* Q³ α-cristobalite SiO2(101) surface (4.9 SiOH nm⁻²), band of the antisymmetric Si-O stretch of O bonded to two Si (one mode per cell) at the reacting site after the step O-H* + SiMe3(OMe) → O-SiMe2(OMe)* + CH4, simulation cell of 1.6 nm²: rev-vdW-DF2 (remark: not checked against measurements; the product may have lower forms) infrared intensity per cell for polarization perpendicular to the surface 340 km/mol